DFT results

formula  symmetry  case  method  remark  result
the gas-phase dissociative ionization e⁻ + ReO(OMe) → ReO⁺ + OCH3 + 2 e⁻  -  -  ωB97M-V//ωB97X-D3(BJ)  not checked against measurements; a ground state's spin is unsure  0 K thermochemical threshold energy 13.23 eV
clean RuAl(110)  -  O atom (bonded to H and C, and to Ru of the surface) of intact adsorbed CF3COOH, coverage 1.00 per nm²  PBEsol ΔSCF on r²SCAN+rVV10 geometries  its lab check passed, but had no case like this  O 1s binding energy (referenced to the Fermi level, calibrated to one measured line) 533.46 eV
the aqueous equilibrium [Sr(H2O)9]²⁺ + C6H5O7³⁻ ⇌ [Sr(C6H5O7)(H2O)5]⁻ + 4 H2O  -  ligand, in any protonation state: citrate  ωB97M-V/SMD//B3LYP-D4 with 12 explicit outer waters  this method missed its lab check; the method's mean absolute error on like measurements is 1.8 log units  log K for binding at 25 °C 6.8; standard molar Gibbs energy of reaction at 25 °C -39.0 kJ mol⁻¹
interstitial oxygen at the Σ = 11 (113)[1-10] symmetrical tilt grain boundary in fluorite-type CoSi2  -  one solute atom per 0.94 nm²  PBEsol  not checked against measurements; the fracture surfaces are metastable  free-surface minus interface segregation energy per solute atom (Rice-Wang, negative = embrittling), with the solute at its as-cleaved surface site 0.71 eV
the reaction AlH(CH3)2Cl* → Al(CH3)2Cl* + H* on Al-terminated γ-TiAl(110)  -  -  harmonic transition-state theory on r²SCAN+rVV10//rev-vdW-DF2  the same calculation in rev-vdW-DF2 missed its lab check on barriers; a bond is so stretched that an adsorbate may be little more than its pieces; the saddle has no imaginary mode on a rigid slab; the slab's lower magnetic state isn't used  200 °C forward rate constant, log10(k/s⁻¹) 12.0; 300 °C forward rate constant, log10(k/s⁻¹) 12.0; 400 °C forward rate constant, log10(k/s⁻¹) 12.1
otherwise H-terminated AlN(0001)  -  reaction Ga(CH3)3(g) + NH2* → NH(Ga(CH3)2)* + CH4(g) (exchange with a surface group; the two bonds swap partners) at a surface Al atom, H on three top atoms in four, a neighbouring Al bears H, 1.00 nm² cell  r²SCAN+rVV10  the surface rearranged as it relaxed  transition-state Bader charge of the reacting N atom -1.81 e; transition-state Bader charge of the reacting H atom 0.34 e; transition-state Bader charge of the reacting Ga atom 1.35 e; transition-state Bader charge of the reacting C atom -0.45 e
amorphous 4:1:1 indium-gallium-zinc oxide  -  O atom (bonded to 3 In and 1 Zn; 3.40 Å from the defect) at an O vacancy holding one H (charge -1; as H on metal; the missing O was bonded to 2 In and 1 Ga; nearest metals In at 1.7 Å, In at 1.8 Å, In at 2.1 Å, In at 3.0 Å and In at 3.6 Å)  HSE06 on r²SCAN geometries  such values missed their lab check; a learned potential made the glass; it may ionize in a larger cell; metals trap two of the electrons, and in HSE06 such forms are almost never as stable as charge +1  ¹⁷O QCC (C_Q) 1.26 MHz
aqueous equilibrium [NbO(OH)4(H2O)]⁻ ⇌ [NbO2(OH)3]²⁻ + H2O + H⁺  -  -  ωB97M-V/C-PCM//B3LYP-D4 with no outer waters and a literature proton hydration energy  the same calculation in ωB97M-V/SMD missed its lab check  −log Ka at 25 °C 19.3
adsorbed SiHF3 on Co/Si-terminated CoSi(100)  -  -  rev-vdW-DF2  -  change in zero-point energy upon adsorption -0.02 eV; Bader charge on the adsorbate (net) -0.19 e; adsorbate-induced work function change, one adsorbate per 1.17 nm² 0.74 eV; highest-frequency harmonic mode of the adsorbate 1899 cm⁻¹
cubic HfN (hafnium mononitride)  Fm-3m  Ni_i migration  r²SCAN  -  Q_Bader(Ni), lowest-energy state -1.42 e; Ni magnetic moment in the lowest-energy configuration 0.0 μ_B; relaxation volume in the lowest-energy state 20.5 Å3; shortest Ni-N distance in the lowest-energy state 1.80 Å; shortest Ni-Hf distance in the lowest-energy state 2.33 Å
Ga-doped wurtzite Al0.67Sc0.33N with Ga on 8.33% of cation sites  -  (0001) film at -1% biaxial strain, one quasi-random Al28Sc16Ga4N48 cell, uniform polarization reversal through the layered hexagonal structure  PBEsol  the same calculation in r2SCAN+rVV10 missed its lab check; real films switch at far lower fields  intrinsic coercive field from the maximum slope of the switching path, forward 23.9 MV/cm; intrinsic coercive field from max. dE/dP along the path, backward switching 24.1 MV/cm
bare Ru(0001) surface  -  reaction HfCp(NMe2)3 → Hf(C5H5)(NMe2)2* + NMe2* (HfCp(NMe2)3 = (cyclopentadienyl)tris(dimethylamido)hafnium) at a full inhibitor layer of 3-hexyne (bound by hexyne → C6H9* + ½ H2; 3.2 per nm²), less one molecule per cell,, 1.57 nm² cell, gas at 10 Pa  transition-state theory on r²SCAN+rVV10  not checked against measurements; the product can fall back, so it assumes a further step that takes 1 s; with estimated vibrations  log10 of the site-normalised net rate (s⁻¹) at 150 °C, parallel reactions not considered -28.5; log10 of the site-normalised net rate (s⁻¹) at 250 °C, parallel reactions not considered -26.9; log10 of the site-normalised net rate (s⁻¹) at 350 °C, parallel reactions not considered -25.9
pristine Ir(111)  -  surface Ir atom (bonded to 9 Ir, and to Cl of the adsorbate; level with the adsorbate-free surface's top heavy atom; one of 3 alike) beside reacted ClF3 (split into Cl (on Ir) and 3 × F (on Ir)), coverage 0.98 per nm²  RPBE ΔSCF on r²SCAN+rVV10 geometries  its lab check passed, but had no case like this; other products may be lower  Ir 4f7/2 binding energy (referenced to the Fermi level, calibrated to one measured line) 60.43 eV; Ir 4f7/2 chemical shift referenced to the substrate's own Ir 4f7/2 line -0.38 eV
reaction Hf(CH3O)4(g) + SiH4(g) → Hf(CH3O)3(SiH3)(g) + CH3OH(g)  -  -  PBE0-D3(BJ)//ωB97X-D3(BJ)  not checked against measurements  ΔHr(T = 298 K) 144.3 kJ mol⁻¹
H/Si(111) at a coverage of one H on every top-layer Si atom  -  etch step (*Si)3Si• + XeF2(g) → (*Si)3SiF + XeF(g) (the dangling bond taking F from XeF2), 1.15 nm² cell  RPBE//r²SCAN+rVV10  not checked against measurements; other bonds change too  reaction energy from separated reactants to adsorbed products -5.18 eV
amorphous 10:1:1 indium-gallium-zinc oxide  -  In atom (bonded to 5 O; 3.96 Å from the defect) at interstitial H (charge -1; as a hydroxyl; nearest metals Ga at 2.4 Å, In at 2.4 Å, Zn at 2.6 Å, In at 2.8 Å and In at 3.1 Å)  HSE06 on r²SCAN geometries  such values missed their lab check, which had only other elements; a learned potential made the glass; metals trap two of the electrons, and in HSE06 such forms are almost never as stable as charge +1; includes a lasting rearrangement of the glass  ¹¹⁵In quadrupole coupling C_Q (eQV_zz/h) 258 MHz